DFT results

Mo diffusing along the Rh(111)/TiN(111) CSL interface (Ti termination), 16:13 heterointerface supercell, azimuthal angle 13.9°, misfit strain of -0.4% and -0.4% accommodated in TiN by GGA-PBEsol (remark: the same calculation in r2SCAN missed its lab check; an idealized interface; metastable, as the host can rebuild around the defect) -> Mo–V pair migration energy along [$\bar{1}$01] (Rh sites) 2.34 eV, Mo–V pair migration energy along [1$\bar{2}$1] (Rh sites) 2.34 eV